Calculated properties

[HSE06] GdNpO₄ [P4/mmm, no. 123]: computed bandgap energy = 2.07 eV
[r²SCAN] LaY₂P₃ [Immm, no. 71]: computed bandgap energy = 0.00 eV
[HSE06] BaB₄O₆F₂ [Cc, no. 9]: computed bandgap energy = 6.97 eV
[HSE06] Ba₂Mg₁₂Si₇ [P-3, no. 147]: computed bandgap energy = 0.45 eV